monoclinic ScNb2O6 (scandium niobium oxide) (space group P2_1/c), (010) surface, film 4.8 angstroms in thickness by DFT (PBEsol) -> specific surface energy 1.0 J/m²